Calculated properties

| Compound | System | Theory | Remark | Average Bader charge per cation in cation layer 1 from each surface, both sides averaged [e] | Average Bader charge per cation in cation layer 2 from each surface, both sides averaged [e] | Average Bader charge per cation in cation layer 3 from each surface, both sides averaged [e] |
|---|---|---|---|---|---|---|
| isolated slab with 6 metal-atom layers built from bulk P21/c HfO₂ in the (001) orientation | with 2 adsorbed HCl per face in a 26 Å² surface unit cell | r2SCAN+rVV10 | not checked against measurements | 2.62 | 2.65 | 2.65 |